Calculated properties

[r2SCAN with semicore states] amorphous form of InGaZnO4, O atom (bonded to 2 In and 1 Zn at 1.89 to 2.12 Å), defect-free, melt-quenched sample 6 (remark: such values missed their lab check; a learned potential made the glass): ¹⁷O QCC (C_Q) = -3.99 MHz